| compound | case | method | remark | thermochemical threshold at 0 K [eV] |
|---|---|---|---|---|
| F⁻ production by DEA to gas-phase SiF2(NH3) with SiF(NH3) as the neutral fragment | - | ωB97M-V//ωB97X-D3(BJ) | not checked against measurements | 3.21 |
| gas-phase dissociative ionization e⁻ + AsMe2Ph → AsMe2 + Ph⁺ + 2 e⁻ | - | ωB97M-V//ωB97X-D3(BJ) | not checked against measurements | 11.30 |
| the gas-phase ion-pair formation e⁻ + Hf(OMe)4(NCMe) → Hf(OMe)3(NCMe)⁺ + OCH3⁻ + e⁻ | NCMe: acetonitrile | r²SCAN-D4//ωB97X-D3(BJ) | not checked against measurements | 7.27 |
| gas-phase electron-impact dissociative ionization e + AlCl2(NSi2H6) → AlCl2⁺ + NSi2H6 + 2e | - | r²SCAN-D4//ωB97X-D3(BJ) | not checked against measurements | 12.43 |
| dissociative attachment process e + TiBr3 → Br + TiBr2⁻ in the gas phase | - | B2GP-PLYP-D3(BJ)//ωB97X-D3(BJ) | not checked against measurements; a ground state's spin is unsure | 2.46 |
| gas-phase electron-impact dissociative ionization e + VO2(OH) → VO2⁺ + OH + 2e | - | B2GP-PLYP-D3(BJ)//ωB97X-D3(BJ) | not checked against measurements | 12.82 |
| gas-phase ion-pair formation e⁻ + SiMe3(CF3) → SiMe2(CF3)⁺ + CH3⁻ + e⁻ | - | PBE0-D3(BJ)//ωB97X-D3(BJ) | not checked against measurements | 11.20 |
| gas-phase dissociative electron attachment e⁻ + Ta(O)Me3 → TaMe3 + O⁻ | - | r²SCAN-D4//ωB97X-D3(BJ) | not checked against measurements; a ground state's spin is unsure | 7.26 |
| gas-phase electron collision with SiH2=NH that yields a singly charged atomic hydrogen cation, neutral SiHNH and 2 free electrons | parent molecule: silanimine | PBE0-D3(BJ)//ωB97X-D3(BJ) | not checked against measurements | 16.87 |
| the gas-phase dissociative electron attachment e⁻ + SiCl2(OMe) → SiCl(OMe)⁻ + Cl | - | PBE0-D3(BJ)//ωB97X-D3(BJ) | not checked against measurements | 2.30 |
| the gas-phase dissociative ionization e⁻ + AlH(SMe) → AlH⁺ + SMe + 2 e⁻ | - | ωB97M-V//ωB97X-D3(BJ) | not checked against measurements | 10.43 |
| electron-impact ion-pair formation from gas-phase CrO2Cl giving CrOCl⁺ and O⁻ | - | r²SCAN-D4//ωB97X-D3(BJ) | not checked against measurements; a ground state's spin is unsure | 12.79 |
| gas-phase dissociative electron attachment e⁻ + FeCpMe(CO) → FeMe(CO)⁻ + Cp | - | PBE0-D3(BJ)//ωB97X-D3(BJ) | not checked against measurements | 1.99 |
| the gas-phase dissociative ionization e⁻ + InCl(NMe3) → InCl + NMe3⁺ + 2 e⁻ | - | PBE0-D3(BJ)//ωB97X-D3(BJ) | not checked against measurements | 8.15 |
| gas-phase dissociative ionization e⁻ + AsH(NMe2) → AsH + NMe2⁺ + 2 e⁻ | - | B2GP-PLYP-D3(BJ)//ωB97X-D3(BJ) | not checked against measurements; a ground state's spin is unsure; the ion is taken intact, though it has a lower isomer | 11.19 |
| gas-phase electron-impact dissociative ionization e + CClI2 → CI2⁺ + Cl + 2e | - | CCSD(T)//ωB97X-D3(BJ) | not checked against measurements | 11.13 |
| dissociative electron attachment to gas-phase CHF=CF forming CHFC⁻ + F | parent molecule: 1,2-difluorovinyl radical | PBE0-D3(BJ)//ωB97X-D3(BJ) | not checked against measurements | 2.76 |
| the gas-phase dissociative electron attachment e⁻ + ZrHF → ZrH + F⁻ | - | CCSD(T)//ωB97X-D3(BJ) | not checked against measurements; a ground state's spin is unsure | 3.53 |
| the gas-phase dissociative electron attachment e⁻ + RuH2(PF3)2 → RuH(PF3)2⁻ + H | - | PBE0-D3(BJ)//ωB97X-D3(BJ) | not checked against measurements | 0.72 |
| the gas-phase dissociative ionization e⁻ + TiHF2 → TiF2 + H⁺ + 2 e⁻ | - | B2GP-PLYP-D3(BJ)//ωB97X-D3(BJ) | not checked against measurements | 16.26 |
| gas-phase dissociative ionization e⁻ + WCpH → WH + Cp⁺ + 2 e⁻ | - | PBE0-D3(BJ)//ωB97X-D3(BJ) | not checked against measurements | 12.23 |
| the gas-phase dissociative electron attachment e⁻ + PtH2 → PtH⁻ + H | - | ωB97M-V//ωB97X-D3(BJ) | not checked against measurements | 1.77 |
| the gas-phase dissociative electron attachment e⁻ + SnCl2(OH2) → SnCl(OH2)⁻ (as loosely held pieces) + Cl | - | B2GP-PLYP-D3(BJ)//ωB97X-D3(BJ) | not checked against measurements | 2.82 |
| the gas-phase ion-pair formation e⁻ + Re(OH)4 → Re(OH)3⁺ + OH⁻ + e⁻ | - | B2GP-PLYP-D3(BJ)//ωB97X-D3(BJ) | not checked against measurements; a ground state's spin is unsure | 9.20 |
| the gas-phase dissociative ionization e⁻ + IrI2 → IrI⁺ + I + 2 e⁻ | - | r²SCAN-D4//ωB97X-D3(BJ) | not checked against measurements; includes a large, rough spin-orbit shift | 11.50 |
| gas-phase dissociative electron attachment e⁻ + c-C4HF7 → c-C4F7 + H⁻ | parent molecule: heptafluorocyclobutane | B2GP-PLYP-D3(BJ)//ωB97X-D3(BJ) | not checked against measurements | 3.64 |
| gas-phase dissociative ionization e⁻ + InMe(OMe)2 → In(OMe)2 + CH3⁺ + 2 e⁻ | - | CCSD(T)//ωB97X-D3(BJ) | not checked against measurements | 12.47 |
| the gas-phase dissociative electron attachment e⁻ + AlMe2(NSi2H6) → AlMe2 + NSi2H6⁻ | - | CCSD(T)//ωB97X-D3(BJ) | not checked against measurements | 2.02 |
| I⁻ production by DEA to gas-phase CCl2I2 with CCl2I as the neutral fragment | - | B2GP-PLYP-D3(BJ)//ωB97X-D3(BJ) | not checked against measurements | -1.29 |
| gas-phase dissociative ionization e⁻ + AlMe2(iBu) → AlMe2⁺ + iBu + 2 e⁻ | - | r²SCAN-D4//ωB97X-D3(BJ) | not checked against measurements | 9.32 |
| the gas-phase dissociative ionization e⁻ + AlCl2(OEt) → AlCl2 + OEt⁺ (rearranged) + 2 e⁻ | - | PBE0-D3(BJ)//ωB97X-D3(BJ) | not checked against measurements | 10.92 |
| gas-phase electron-impact dissociative ionization e + AsCl2(NCO) → AsCl2⁺ + NCO + 2e | - | r²SCAN-D4//ωB97X-D3(BJ) | not checked against measurements | 11.80 |